DFT results

compound	space group	system	functional	remark	result
PdCa3Ba	Pm-3m	-	GGA-PBEsol	-	Voigt–Reuss–Hill shear modulus 12.03 GPa; E_Hill 31.08 GPa; elastic stiffness constant C11 46.67 GPa; elastic stiffness constant C12 14.08 GPa; elastic stiffness constant C44 9.80 GPa; Drude ħω_p (rms average over x, y and z) 2.764 eV
PbOsTaLi	F-43m	-	r²SCAN	-	directionally averaged hole effective mass (harmonic mean) 0.476 m_0
GaIn4As2P3	R3m	-	DFT-LDA	-	heat of formation -0.2 eV per atom
HfPtAg	I4mm	-	MACE-MPA-0 (machine-learned potential)	-	elastic stiffness constant C44 61.97 GPa; Poisson's ratio νH in the Hill approximation 0.345
W3Ti3Si4	Amm2	-	GGA-PBEsol	-	mean atomic volume 14 Å^3/atom
BaMgAg2Au	Imm2	-	PET-MAD-S 1.6 (machine-learned potential)	without LO-TO splitting	highest-frequency Γ mode without LO–TO splitting 203 cm⁻¹
KRbO2	C2/c	+2.25% uniaxial strain along [001]	DFT-LDA	-	strain energy per atom 1.052 meV atom⁻¹; σ (uniaxial, tension positive) 0.803 GPa
Ge2TeSe3	P-3m1	-	rVV10	-	ρ_calc 5.771 g/cm^3; mean nearest-neighbour distance 2.777 angstrom; unit cell dimension a 8.008 angstrom; c 5.282 angstrom; average distance between Te and its 3 nearest neighbours 2.903 angstrom
Zr2Te	P-3m1	-	SevenNet-l3i5 (machine-learned potential)	-	heat of formation -0.5 eV per atom
RbBTiO4	F-43m	-	GGA-PBEsol	-	Voigt–Reuss–Hill shear modulus 47.48 GPa; E_Hill 126.5 GPa; Poisson's ratio νH in the Hill approximation 0.332; longitudinal sound speed in the polycrystalline material 7.667 km s⁻¹; aggregate shear-wave velocity VS 3.845 km s⁻¹
GaFe	Pm-3m	-	WC+SOC	-	magnetic moment 0.4 μ_B/atom
Ti3N	Cmmm	on the lattice of Ti3O	r²SCAN	without LO-TO splitting	highest-frequency Γ mode without LO–TO splitting 706 cm⁻¹
MgMnPt2	Pmmm	-	TASK	-	calculated band-gap energy 0.0 eV
SnGe3Si2N8	R-3m	-	r²SCAN	-	directionally averaged hole effective mass (harmonic mean) 0.678 m_0
Hf2GeN4	I-42d	+2.4% uniaxial strain along [001]	DFT-LDA	-	strain energy per atom 5.355 meV atom⁻¹; σ (uniaxial, tension positive) 5.787 GPa
ZnBaAsH	P4/nmm	-	HSE	-	conduction-band effective mass 0.21 m_0